DFT results

Within PBEsol, B3PSb2 (space group P3m1, no. 156) ((0001) biaxial strain ε = +1% (a {111} plane of the underlying cubic structure)) is found to have a lattice constant a of 3.580 Å and a unit-cell edge length c of 8.653 Å.
Al_Hg in cubic HgTe (space group F-43m, no. 216) (1 out of 16) was studied in r2SCAN, where its lattice constant a equals 6.567 Å, its ⟨d⟩ from the doped site to its 4 NNs equals 2.665 Å and its per-atom volume change ΔV/V0 equals -0.362 %.
Within PBE, Si_Ga (site 2 of 2) in defect chalcopyrite CdGa2S4 (space group I-4, no. 82) (1 out of 10) is found to have a lattice constant a of 5.669 Å, a unit-cell edge length c of 10.44 Å, a ⟨d⟩ from the doped site to its 4 NNs of 2.179 Å and a per-atom volume change ΔV/V0 of 1.017 %.
Within PBE, GeSi5 (space group P3m1, no. 156) is found to have a lattice constant a of 3.904 Å, a unit-cell edge length c of 9.557 Å, a theoretical density of 2.805 g/cc, an average nearest-neighbour interatomic distance of 2.377 Å and a d_min (non-H atoms only) of 2.365 Å.
Within PBEsol, P_S in Cd3SSe2 (space group P-3m1, no. 164) (1 out of 4) is found to have a lattice constant a of 3.925 Å, a unit-cell edge length c of 9.655 Å, a ⟨d⟩ from the doped site to its 6 NNs of 2.692 Å and a per-atom volume change ΔV/V0 of -0.104 %.
Sb_Ge in HfGeO4 (space group Cmmm, no. 65) (-0.8% biaxial strain in the (010) plane (indexed on the ordered cell), 1 in 4) was studied in PBEsol, where its lattice constant a equals 6.447 Å, its b lattice parameter equals 6.706 Å, its unit-cell edge length c equals 3.019 Å, its ⟨d⟩ from the doped site to its 6 NNs equals 2.042 Å and its per-atom volume change ΔV/V0 equals 1.106 %.
Pt_Ni in Fe3Co2Ni (space group P-3m1, no. 164) (1 out of 6) was studied in PBE, where its lattice constant a equals 4.038 Å, its unit-cell edge length c equals 4.960 Å, its ⟨d⟩ from the doped site to its 8 NNs equals 2.562 Å and its per-atom volume change ΔV/V0 equals 1.441 %.
CdZnTe2 (space group P3m1, no. 156) was studied in r2SCAN, where its lattice constant a equals 4.460 Å, its unit-cell edge length c equals 7.393 Å, its theoretical density equals 5.644 g/cc, its average nearest-neighbour interatomic distance equals 2.701 Å and its closest atom–atom distance equals 2.651 Å.
Within PBE, Se_Te in CdTe (1 out of 16) is found to have a lattice constant a of 6.569 Å, a ⟨d⟩ from the doped site to its 4 NNs of 2.714 Å and a per-atom volume change ΔV/V0 of -1.180 %.
Ba (space group Im-3m, no. 229) was studied in PBEsol, where its lattice constant a equals 4.886 Å. When it is measured, a = 5.03 Å (bcc).
Ni substituting for Li in LiH (space group Fm-3m) (12.5% Ni) was studied in r2SCAN (remark: doubtful), where its lattice constant a equals 3.925 Å and its per-atom volume change ΔV/V0 equals -4.612 %.
Within r2SCAN, Pb3Cd2Se5 (space group C2/m) is found to have a lattice constant a of 13.20 Å, a b lattice parameter of 6.065 Å, a unit-cell edge length c of 9.377 Å, a theoretical density of 7.653 g/cc, an average nearest-neighbour interatomic distance of 2.863 Å and an interaxial angle β in the conventional cell of 134.1 °.